First-principles data

HfSiO4 on (001)-oriented Si, O atom (bonded to 2 Si at 1.64 Å with an angle of 142°; 4.1 Å from the defect's centre; 0.1 Å into the Si from the interface) at a Si dangling bond (backed by three Si) (charge +1; 1.0 Å into the Si from the interface) in a stack by r2SCAN ΔSCF on HSE06 geometries (remark: atoms' shifts narrowly missed their lab check; one small model of the interface) → O 1s chemical shift relative to the same atom in the absence of the defect 0.25 eV
loss of one N(CH3)2 ligand from Al(N(CH3)2)3Br* to form Al(N(CH3)2)2Br* + N(CH3)2* on the Al-terminated Al3Ta(110) facet by r2SCAN+rVV10//rev-vdW-DF2 (remark: this method puts whole depositions too far uphill) → reaction energy with each species adsorbed separately -1.11 eV
MgF2(110), top Mg atom (originally bonded to 5 F) carrying 2 Br (the surface has 2 F fewer), in-plane supercell area: 1.58 nm2 by r2SCAN+rVV10 (remark: a state may be metastable) → Mg Bader charge 1.77 e, total Bader charge of the ligands -1.63 e, outward shift of the Mg atom 0.12 angstrom, minimum Mg-surface bond length 1.94 angstrom, residual coordination number of the Mg atom to the surface 4
(111) surface of silicon with one H atop every top-layer Si atom, etch step (*Si)GeCl3 + H(g) → *Si• + GeHCl3(g) (H• breaking the last Ge-Si back bond, from the Ge side), in-plane supercell area: 1.15 nm2 by HSE06-D3(BJ)//r2SCAN+rVV10 (remark: this method missed its lab check on barriers; its electronic state is in doubt; semilocal DFT tends to lower or remove radicals' barriers; the saddle covers only a later part of the step; the saddle covers only part of the step) → reverse barrier from the adsorbed products 0.76 eV